When CsAgO (I4/mmm) is calculated with r²SCAN, the elastic constant C44 is 5.62 GPa, the Poisson's ratio (Hill average) is 0.334, the longitudinal speed of sound in a polycrystal is 2.662 km/s, the transverse speed of sound in a polycrystal is 1.328 km/s and the elastic Debye temperature is 147.6 K.
When Co$_2$PtNi$_2$ (I4/mmm) is calculated with EAM (force field), the elastic constant C44 is 95.99 GPa, the Poisson's ratio (Hill average) is 0.358, the longitudinal speed of sound in a polycrystal is 4.606 km/s, the transverse speed of sound in a polycrystal is 2.165 km/s and the elastic Debye temperature is 320.3 K.